Computed values

Ni3InSn2 intermetallic (P6/mmm, No. 191), Pb at the In position, 1 out of 6 / DFT-PBEsol / N(E) within ~0.4 eV of E_F: 0.461 states/eV per atom
Ni2PbPtO6 (R3), neutral Li interstitial, 40-atom cell / hybrid DFT (HSE06) / N(E) within ~0.4 eV of E_F: 0.098 states/eV per atom / spin polarisation of the electronic states near the Fermi level: -16.70 % / net spin magnetisation per cell: 0.197 μB / largest single-site spin moment (m_max): 1.695 μB
Ta2CN (P-6m2, No. 187), S at the C position, 1 out of 8 / DFT-PBEsol / N(E) within ~0.4 eV of E_F: 0.437 states/eV per atom
zirconium titanium selenide ZrTiSe4 (P2/m, No. 10), Al at the Ti position, 1 out of 4 / HSE06+D3(BJ) / N(E) within ~0.4 eV of E_F: 0.181 states/eV per atom
cobalt tin antimonide Co4SnSb12 (Im-3, No. 204), neutral Co monovacancy, periodic cell with 34 atoms / DFT (LDA) / N(E) within ~0.4 eV of E_F: 0.408 states/eV per atom
YRhGa intermetallic (Pnma, No. 62) / DFT-PBEsol / N(E) within ~0.4 eV of E_F: 0.581 states/eV per atom
ScTiCo8Au2 intermetallic (P-4m2, No. 115) / OFR2 (remark: doubtful) / N(E) within ~0.4 eV of E_F: 1.103 states/eV per atom / spin polarisation of the electronic states near the Fermi level: -66.06 % / largest single-site spin moment (m_max): 1.562 μB
MoAl5 intermetallic (R-3c, No. 167), Mg at the Mo position, 1 out of 8 / hybrid DFT (HSE06) / N(E) within ~0.4 eV of E_F: 0.245 states/eV per atom